Calculated properties

Task: estimate the r2SCAN result for AuAc3O6 in P2/m.
Answer: energy cost of O2 loss 2.33 eV per molecule and weight fraction released as O2 in the first step 2.5 %

Task: estimate the r2SCAN result for SrLaNiO4 in I4mm, #107.
Answer: energy cost of O2 loss 3.43 eV per molecule and weight fraction released as O2 in the first step 1.6 %

Q: What does r2SCAN give for LiSr2IO6 in C2/m, #12?
A: The energy cost of O2 loss is 2.67 eV per molecule and the weight fraction released as O2 in the first step is 15.8 %.

Task: estimate the r2SCAN result for Ba2ScSbO6 in Fm-3m.
Answer: energy cost of O2 loss 6.58 eV per molecule and weight fraction released as O2 in the first step 8.9 %

Task: estimate the r2SCAN+U result for Sr2LaFe3O9 in P-3c1, #165.
Answer: energy cost of O2 loss 1.47 eV per molecule and weight fraction released as O2 in the first step 1.9 %

Task: estimate the r2SCAN result for CsKO2 in P-62m (remark: the crystal is unstable).
Answer: energy cost of O2 loss 1.86 eV per molecule

Q: What does r2SCAN give for Ba2RhO4 in I4/mmm, #139 (remark: the crystal is unstable)?
A: The energy cost of O2 loss is 3.31 eV per molecule.

Q: What does r2SCAN+U give for Ba2NdFeO5 in Ima2, #46 (remark: the crystal is unstable)?
A: The energy cost of O2 loss is 6.17 eV per molecule.